Computed values

Task: estimate the transition-state theory on ωB97M-V//r2SCAN+rVV10 result for bis(cyclopentadienyl)dihydridomolybdenum adsorbed on hydroxylated ZrO2(-111) in the monoclinic phase, with 4.5 bridging OH/nm² (A = 1.33 nm², P = 10 Pa) (remark: not checked against measurements; includes a rearrangement of the surface).
Answer: lg θ_eq for molecular adsorption at 250 °C, with no reactions considered -3.4

Q: What does transition-state theory on rev-vdW-DF2//r2SCAN+rVV10 give for dicarbonyl(cyclopentadienyl)(ethyl)ruthenium adsorbed on bare (110) face of tungsten (A = 1.13 nm², P = 10 Pa) (remark: this method missed its lab check on desorption)?
A: The lg θ_eq for molecular adsorption at 250 °C, with no reactions considered is 0.0.

Q: What does transition-state theory on rev-vdW-DF2//r2SCAN+rVV10 give for H2O adsorbed on a full inhibitor layer of ethanol (bound by EtOH → C2H5O* + ½ H2; 5.7 per nm²) on bare (0001) face of ruthenium (A = 1.57 nm², P = 10 Pa) (remark: r2SCAN+rVV10 missed its lab check on layers' densities and losses; includes a rearrangement of the surface)?
A: The lg θ_eq for molecular adsorption at 250 °C, with no reactions considered is -8.3.

Task: estimate the transition-state theory on HSE06-D3(BJ)//r2SCAN+rVV10 result for SnCl4 adsorbed on Si(100)-(2×1):Cl with one Cl per dimer atom (A = 1.18 nm², P = 10 Pa) (remark: not checked against measurements).
Answer: lg θ_eq for molecular adsorption at 250 °C, with no reactions considered -8.9

Q: What does transition-state theory on HSE06-D3(BJ)//r2SCAN+rVV10 give for bis(2,4-dimethylpentadienyl)ruthenium adsorbed on amorphous HfO2 with 6.7 OH/nm² (A = 1.19 nm², P = 10 Pa) (remark: not checked against measurements; one patch of a glass that a learned potential made)?
A: The lg θ_eq for molecular adsorption at 250 °C, with no reactions considered is 0.0.

Task: estimate the transition-state theory on HSE06-D3(BJ)//r2SCAN+rVV10 result for Mo(CO)6 adsorbed on a full inhibitor layer of hexafluoroacetylacetone (enol) (bound by Hhfac + NH2* → C5HO2F6* + NH3; 1.7 per nm²) on amorphous Si3N4 with 4.3 NH2 and 4.3 NH per nm² (1.16 nm² cell, gas at 10 Pa) (remark: not checked against measurements; one patch of a glass that a learned potential made; the slab has a lower form; with estimated vibrations).
Answer: lg θ_eq for molecular adsorption at 250 °C, with no reactions considered -9.4

Task: estimate the transition-state theory on HSE06-D3(BJ)//r2SCAN+rVV10 result for Mo(CO)6 adsorbed on a full inhibitor layer of hexafluoroacetylacetone (enol) (bound by Hhfac + OH* → C5HO2F6* + H2O; 2.7 per nm²) on amorphous Al2O3 with 7.2 OH/nm² (A = 1.11 nm², P = 10 Pa) (remark: not checked against measurements; one patch of a glass that a learned potential made; the slab has a lower form; with estimated vibrations).
Answer: lg θ_eq for molecular adsorption at 250 °C, with no reactions considered -9.1

Task: estimate the transition-state theory on r2SCAN+rVV10 result for MoOF4 adsorbed on Cu2O(100) slab with 5.6 bridge-bonded OH per nm² (native Cu oxide model) (A = 1.43 nm², P = 10 Pa) (remark: not checked against measurements; an electron probably moves on adsorption).
Answer: lg θ_eq for molecular adsorption at 250 °C, with no reactions considered 0.0

Q: What does transition-state theory on r2SCAN+rVV10 give for MoO2Cl2 adsorbed on a full inhibitor layer of phenol (bound by phenol → C6H5O* + ½ H2; 2.6 per nm²), less one molecule per cell, on bare (110) face of molybdenum (A = 1.54 nm², P = 10 Pa) (remark: not checked against measurements; with estimated vibrations)?
A: The lg θ_eq for molecular adsorption at 400 °C, with no reactions considered is 0.0.

Q: What does transition-state theory on optB88-vdW//r2SCAN+rVV10 give for MoCl5 adsorbed on a full inhibitor layer of CF3COOH (bound by CF3COOH + OH* → C2O2F3* + H2O; 3.4 per nm²) on amorphous SiO2 with 4.1 OH/nm² (A = 1.45 nm², P = 10 Pa) (remark: not checked against measurements; one patch of a glass that a learned potential made; the slab has a lower form; with estimated vibrations)?
A: The lg θ_eq for molecular adsorption at 400 °C, with no reactions considered is -8.3.

Task: estimate the transition-state theory on r2SCAN+rVV10 result for tricarbonyl(2,3-dimethylbutadiene)ruthenium adsorbed on a full inhibitor layer of trimethoxy(propyl)silane (bound by Si(nPr)(OMe)3 → SiC5H13O2* + CH3O*; 1.7 per nm²) on clean TiN(100) (A = 1.78 nm², P = 10 Pa) (remark: not checked against measurements; its electronic state is in doubt; with estimated vibrations).
Answer: lg θ_eq for molecular adsorption at 250 °C, with no reactions considered -9.8

Q: What does transition-state theory on rev-vdW-DF2//r2SCAN+rVV10 give for tricarbonyl(trimethylenemethane)ruthenium adsorbed on a full inhibitor layer of bis(dimethylamino)dimethylsilane (bound by SiMe2(NMe2)2 + H* → SiC4H12N* + C2H7N; 2.0 per nm²), less one molecule per cell, on amorphous TiO2 with 4.1 OH/nm² (A = 1.46 nm², P = 10 Pa) (remark: not checked against measurements; one patch of a glass that a learned potential made; with estimated vibrations)?
A: The lg θ_eq for molecular adsorption at 250 °C, with no reactions considered is -8.6.

Q: What does transition-state theory on r2SCAN+rVV10 give for tricarbonyl(trimethylenemethane)ruthenium adsorbed on bare (0001) face of cobalt (A = 0.84 nm², P = 10 Pa) (remark: the adsorbed molecule has a nearly broken bond)?
A: The lg θ_eq for molecular adsorption at 250 °C, with no reactions considered is 0.0.

Task: estimate the transition-state theory on optB88-vdW//r2SCAN+rVV10 result for RuO4 adsorbed on a full inhibitor layer of butanethiol (bound by BuSH → C4H9S* + ½ H2; 6.1 per nm²) on bare (111) face of copper (A = 1.48 nm², P = 10 Pa) (remark: not checked against measurements; the adsorbed precursor is ionized, so this holds only at about one per cell; with estimated vibrations).
Answer: lg θ_eq for molecular adsorption at 250 °C, with no reactions considered -3.2

Task: estimate the transition-state theory on HSE06-D3(BJ)//r2SCAN+rVV10 result for tetrakis(ethylmethylamido)hafnium adsorbed on amorphous WO3 with 4.1 OH per nm² (a model of tungsten's native oxide) (1.46 nm² cell, gas at 10 Pa) (remark: not checked against measurements; one patch of a glass that a learned potential made).
Answer: lg θ_eq for molecular adsorption at 250 °C, with no reactions considered -1.9